First-principles data

Within rVV10, KSnClI2 (space group P21/m) is found to have a Cl-site bond distance averaged over the first neighbor shell of 2.565 Å.